First-principles data

LiBeInBr4 (P21/m) by HSE06 → theoretical VBM–CBM gap 4.17 eV